## clean RuAl(110), surface Ru atom (bonded to H, 6 Al and 4 Ru, and to C of the adsorbate; 0.1 Å above the adsorbate-free surface's top heavy atom; one of 2 alike) beside reacted GaEt3 (split into C2H5Ga (on Al and Ru) and 2 × C2H5 (on Ru)), adsorption density 1.00 nm⁻²
r2SCAN+rVV10 results
remark: other products may be lower
d(Ru–H): 1.90 Å
smallest bond length d(Ru–Al): 2.53 Å
longest Ru–Al bond length: 2.64 Å
minimum bond distance r_min(Ru–Ru): 2.87 Å
d_max(Ru–Ru): 3.10 Å
bond length between surface Ru and adsorbate C: 2.30 Å

## bare (0001)-oriented ruthenium surface, surface Ru atom (bonded to 2 H and 9 Ru; level with the adsorbate-free surface's top heavy atom) beside the adsorbed product of the step SiH2* → SiH* + H* (earlier: SiH4 dissociates at its bond to H, then the fragment gives H to the face), adsorption density 0.99 nm⁻²
r2SCAN+rVV10 results
remark: one H had left the Si atom beforehand, which the equation doesn't show; the product may have lower forms
d(Ru–H): 1.90 Å
minimum bond distance r_min(Ru–Ru): 2.60 Å
d_max(Ru–Ru): 2.74 Å